PBEsol predicts that cubic Ca6ZrSe8 (Fm-3m, No. 225) has a lowest optical phonon at the zone centre (negative if imaginary) of 73.21 cm⁻¹, a mean electronic relative permittivity of 6.223, a mean lattice thermal conductivity at 300 K of 4.154 W/(m K), a mean lattice thermal conductivity at 300 K with a single isotope of each element of 4.276 W/(m K), a long-wavelength refractive index (mean over directions) of 2.495 and a birefringence (extraordinary less ordinary index) of 0.000.
r2SCAN predicts that tetragonal In2GaBi3 (I-4m2, No. 119) (remark: metallic, and in good metals electrons carry most of the heat; the lattice part leaves out scattering by electrons, so may be too high) has a lowest optical phonon at the zone centre (negative if imaginary) of 26.32 cm⁻¹, a mean lattice thermal conductivity at 300 K of 5.246 W/(m K), a lattice thermal conductivity across the c axis at 300 K of 5.631 W/(m K), a lattice thermal conductivity along the c axis at 300 K of 4.477 W/(m K) and a mean lattice thermal conductivity at 300 K with a single isotope of each element of 5.257 W/(m K).
r2SCAN gives β-Sn3N4 a lowest optical phonon at the zone centre (negative if imaginary) of 61.88 cm⁻¹, a mean lattice thermal conductivity at 300 K of 8.913 W/(m K), a lattice thermal conductivity across the c axis at 300 K of 5.215 W/(m K), a lattice thermal conductivity along the c axis at 300 K of 16.31 W/(m K) and a mean lattice thermal conductivity at 300 K with a single isotope of each element of 9.102 W/(m K).
r²SCAN+D3(BJ)-ATM gives rhombohedral CdCN2 (R-3m, No. 166) (-0.5% isotropic strain within the (0001) plane) a lowest optical phonon at the zone centre (negative if imaginary) of 201.8 cm⁻¹, a mean electronic relative permittivity of 4.158, a long-wavelength refractive index (mean over directions) of 2.039 and a birefringence (extraordinary less ordinary index) of 0.655.
PET-MAD-S 1.6 (machine-learned potential) gives cubic Cs2NaCaF6 (Fm-3m, No. 225) (pressurized to 6 GPa) a lowest optical phonon at the zone centre (negative if imaginary) of 81.10 cm⁻¹.
PBEsol predicts that Sr2AuP (R3m) has a lowest optical phonon at the zone centre (negative if imaginary) of 60.81 cm⁻¹, a mean lattice thermal conductivity at 300 K of 1.021 W/(m K), a lattice thermal conductivity across the c axis at 300 K of 1.105 W/(m K), a lattice thermal conductivity along the c axis at 300 K of 0.854 W/(m K) and a mean lattice thermal conductivity at 300 K with a single isotope of each element of 1.022 W/(m K).
vdW-DF2 predicts that BeGaB (F-43m) has a lowest optical phonon at the zone centre (negative if imaginary) of 304.6 cm⁻¹.
MACE-MPA-0 (machine-learned potential) gives rhombohedral Cd5Mn3Se4Te4 (R3m, No. 160) (remark: not the ground state) a lowest optical phonon at the zone centre (negative if imaginary) of 14.24 cm⁻¹.
LDA gives monoclinic PbS (P21/m, No. 11) (pressurized to 3 GPa) a lowest optical phonon at the zone centre (negative if imaginary) of 39.39 cm⁻¹.
SevenNet-0 (machine-learned potential) gives hexagonal CaPt6B2 (P6/mmm, No. 191) a lowest optical phonon at the zone centre (negative if imaginary) of 60.50 cm⁻¹.
PBEsol predicts that cubic LiYPdGe (F-43m, No. 216) has a lowest optical phonon at the zone centre (negative if imaginary) of 137.4 cm⁻¹ and a birefringence (extraordinary less ordinary index) of 0.000.
PBEsol predicts that rhombohedral InGeTe2 (R-3m, No. 166) has a lowest optical phonon at the zone centre (negative if imaginary) of 69.12 cm⁻¹.
MACE-MPA-0 (machine-learned potential) gives Co3Al (Fm-3m) a lowest optical phonon at the zone centre (negative if imaginary) of 151.5 cm⁻¹.
MACE-MPA-0 (machine-learned potential) predicts that tetragonal CdZnO2 (I-42d, No. 122) has a lowest optical phonon at the zone centre (negative if imaginary) of 87.60 cm⁻¹.
r2SCAN predicts that rhombohedral MgFeF6 (R-3, No. 148) (+2.4% isotropic strain within the (0001) plane) has a lowest optical phonon at the zone centre (negative if imaginary) of -661.4 cm⁻¹.
r²SCAN+D3(BJ) predicts that C2F6O3 (P-1) (at 6 GPa) has a lowest optical phonon at the zone centre (negative if imaginary) of 62.01 cm⁻¹.